| formula | symmetry | theory | atomic volume [Å3/atom] |
|---|---|---|---|
| SnSr2Cl6 | P-62m | r²SCAN+rVV10 | 24.6 |